Simulation summary

Within r2SCAN shifted to the HSE06 gap with spin–orbit coupling, BiAsN in C2/m (remark: The value of refractive_index_at_long_wavelengths lies beyond what a crystal can have, so it's doubtful) is found to have a refractive index na at 589 nm of 0.81, a refractive index for 589 nm light polarised parallel to the b-axis of 0.84 and a RI (λ = 589 nm, ⊥ ab plane) of 2.86.
Within DFT (r2SCAN), NiRh6Ir intermetallic in C2/m, #12 is found to have a mean atomic volume of 13.5 Å³ per atom.
Within r2SCAN+rVV10, CrZrTe4 (chromium zirconium telluride) in P2/m, #10 is found to have an enthalpy of formation of -0.68 eV per atom.
Y2Co intermetallic in C2/m, #12 was studied in DFT (r2SCAN), where its orbital-resolved DOS at EF for Y 4d (eV⁻¹ per Y atom) equals 0.66 and its orbital-resolved DOS at EF for Co 3d (eV⁻¹ per Co atom) equals 0.20.
Within r2SCAN+rVV10, AuSb2 (gold diantimonide) in P-3m1, #164 is found to have an orbital-resolved DOS at EF for Au 5d (eV⁻¹ per Au atom) of 0.12, an orbital-resolved DOS at EF for Sb 5s (eV⁻¹ per Sb atom) of 0.055 and an orbital-resolved DOS at EF for Sb 5p (eV⁻¹ per Sb atom) of 0.58.
Within DFT (r2SCAN), Cs2Cu2CrS4 (cesium copper chromium sulfide) in P4_2/mcm, #132 is found to have an enthalpy of formation of -0.95 eV per atom.
Cu12Zn5Ga2 in C2/m was studied in DFT (r2SCAN), where its average Bader volume of Cu equals 12.4 Å3, its average Bader volume of Zn equals 12.3 Å3 and its average Bader volume of Ga equals 14.0 Å3.
CsK3Se2 (cesium potassium selenide) in Pmc2_1, #26 was studied in r2SCAN+rVV10, where its E_hull equals 12 meV per atom, its cohesive energy Ec equals 2.80 eV per atom and its crystallographic density Dx equals 3.18 g/cm3.
Pt2CdSi in Pmmn was studied in DFT (r2SCAN), where its volume-specific absorption cross-section σ_abs/V of a small sphere in H₂O (400–700 nm) equals 15 μm²/μm³ and its volume-specific absorption cross-section σ_abs/V of a small sphere in H₂O (700–1350 nm) equals 6.8 μm²/μm³.
Within DFT (r2SCAN), Pr3WO9B in P6_3, #173 is found to have a bulk/shear modulus ratio of 2.23, a P-wave velocity VP of 5.52 km/s, a shear wave velocity of 2.93 km/s, a mean sound velocity vm of 3.27 km/s, a Debye characteristic temperature of 411 K and a minimum lattice thermal conductivity κ_min of 1.1 W/mK.
Within r2SCAN+rVV10 shifted to the HSE06 gap, Cs3Mg2PaS6 (cesium magnesium protactinium sulfide) in C2/m, #12 is found to have a direct absorption onset at α = 1 μm⁻¹ of 3.56 eV, a calculated absorption onset relative to the band gap of 0.21 eV, a direct absorption onset at α = 10 μm⁻¹ of 3.71 eV, a direct absorption coefficient at 589 nm of 0.00 per μm and a photovoltaic efficiency limit of a 0.5 μm film from direct optical transitions of 1.3 %.
Within DFT (r2SCAN), Ca2Pt2In in C2/c is found to have an EFG tensor eigenvalue Vzz for Ca of 2.22 ×10²¹ V/m², an EFG asymmetry (Ca) of 0.99, a Ca NQCC (absolute value) of 2.19 MHz, a highest zero-field quadrupole resonance frequency of the Ca nuclei of 0.420 MHz, an EFG tensor eigenvalue Vzz for In of -8.60 ×10²¹ V/m² and an EFG asymmetry (In) of 0.05.
Within r2SCAN+U, BiMnGaO5 (bismuth manganese gallium oxide) in Pbam, #55 is found to have an E_hull of 0.0 meV per atom, a crystallographic density Dx of 7.45 g/cm3 and a formation energy per atom including spin-orbit coupling of -1.768 eV per atom.
Ta6VW intermetallic in Cmmm, #65 was studied in DFT (r2SCAN), where its resistivity–mean free path product along the worst axis equals 11.1 ×10⁻¹⁶ Ω m².
Within DFT (r2SCAN), YCu2Zn4 intermetallic in I4/mmm, #139 is found to have an EFG tensor eigenvalue Vzz for Y of 0.10 ×10²¹ V/m², an EFG asymmetry (Y) of 0.00, an EFG tensor eigenvalue Vzz for Cu of -2.65 ×10²¹ V/m², an EFG asymmetry (Cu) of 0.00, a Cu NQCC (absolute value) of 14.1 MHz and a highest zero-field quadrupole resonance frequency of the Cu nuclei of 7.05 MHz.
Within r2SCAN+U, Mg2TaWO6 (magnesium tantalum tungsten oxide) in R3, #146 is found to have a mean atomic volume of 11.1 Å³ per atom.